DFT results

Ta2NS (Amm2), [010] axis strained uniaxially by -1.2% | PBE | average DOS within approximately ±0.4 eV of the Fermi level 0.421 states/eV per atom
ordered SnS1.5Te0.5 (P3m1), (0001) biaxial strain, ε = -1.2% | rev-vdW-DF2 | average DOS within approximately ±0.4 eV of the Fermi level 0.284 states/eV per atom
ordered WGe0.25Si1.75 (Pm) | LDA | average DOS within approximately ±0.4 eV of the Fermi level 0.155 states/eV per atom
Pt4AlTlP3I3 (P3m1), -3% uniaxial strain along [0001] | PBEsol | average DOS within approximately ±0.4 eV of the Fermi level 0.414 states/eV per atom | E_strained − E_unstrained 2.127 meV per atom | uniaxial stress (+ tensile, − compressive) -1.182 GPa
ordered Zr0.125Ti0.875Si (Amm2) | PBE | average DOS within approximately ±0.4 eV of the Fermi level 0.584 states/eV per atom
Cr2WMoN4 (P3m1), (0001) biaxial strain, ε = +1.6% | PBE | average DOS within approximately ±0.4 eV of the Fermi level 0.632 states/eV per atom | E_strained − E_unstrained 9.334 meV per atom | ⟨σ∥⟩ (tension positive) 10.45 GPa
CdCoO2 (Cmmm) | PBE (remark: doubtful) | average DOS within approximately ±0.4 eV of the Fermi level 0.826 states/eV per atom
NiMn (Amm2), under 15 GPa pressure | PBEsol | average DOS within approximately ±0.4 eV of the Fermi level 1.289 states/eV per atom | maximum site-projected spin moment 1.351 μ_B
Ti2Co2GeSi (P-6), [0001] axis strained uniaxially by +1.5% | r2SCAN | average DOS within approximately ±0.4 eV of the Fermi level 0.658 states/eV per atom | E_strained − E_unstrained 1.752 meV per atom | uniaxial stress (+ tensile, − compressive) 3.220 GPa
GeSi14C (P3m1), +1.6% uniaxial strain along [11-20] | PBE | average DOS within approximately ±0.4 eV of the Fermi level 0.069 states/eV per atom
Mn2Al2PbSi (P4mm), magnetic moments reversed on every other (100) plane | LDA | average DOS within approximately ±0.4 eV of the Fermi level 0.995 states/eV per atom | maximum site-projected spin moment 0.000 μ_B | energy relative to the FM-initialized state 43.98 meV per Mn atom
CaNi4O8 (R-3m) | PBE | average DOS within approximately ±0.4 eV of the Fermi level 0.488 states/eV per atom | spin polarisation near the Fermi level 31.43 % | maximum site-projected spin moment 1.416 μ_B
YNi4B (P6/mmm), [11-20] axis strained uniaxially by -1.5% | PBEsol | average DOS within approximately ±0.4 eV of the Fermi level 0.552 states/eV per atom | E_strained − E_unstrained 2.011 meV per atom | uniaxial stress (+ tensile, − compressive) -3.465 GPa
ZrTaCu2 (P4mm), at 2 GPa | r2SCAN | average DOS within approximately ±0.4 eV of the Fermi level 0.818 states/eV per atom
MgCd3Cu2O6 (P3m1), (0001) biaxial strain, ε = -0.8% | rSCAN | average DOS within approximately ±0.4 eV of the Fermi level 0.284 states/eV per atom
InVSe4 (P2_1/c), [010] axis strained uniaxially by -0.5% | PBEsol | average DOS within approximately ±0.4 eV of the Fermi level 0.529 states/eV per atom | spin polarisation near the Fermi level 13.00 % | maximum site-projected spin moment 1.463 μ_B | E_strained − E_unstrained 0.210 meV per atom | uniaxial stress (+ tensile, − compressive) -0.595 GPa